Computed values

r2SCAN predicts that O at the (10-11)[1-210] symmetric tilt boundary in hexagonal close-packed Ru (interstitial solute, areal density 2.53 nm⁻²) has a closest O-Ru approach of 1.92 Å, a Bader-analysis charge state of the oxygen solute (negative = electrons gained) of -0.98 e and an additional expansion perpendicular to the boundary plane vs. the clean boundary of 0.14 Å.